Calculated properties

Calculations on an O atom (bonded to 2 In and 1 Ga; 2.53 Å from the defect) at interstitial H (charge -1; as H on metal; nearest metals Zn at 1.6 Å, In at 1.8 Å, Zn at 3.0 Å, Ga at 3.2 Å and In at 3.3 Å) in a-InGaZnO4 (cooling rate 270 K/ps) with r²SCAN (remark: such values missed their lab check; a learned potential made the glass; usually not the lowest form at this charge; includes a lasting rearrangement of the glass) yield a ¹⁷O quadrupolar coupling constant C_Q of 6.02 MHz and a quadrupolar asymmetry parameter ηQ of 0.36.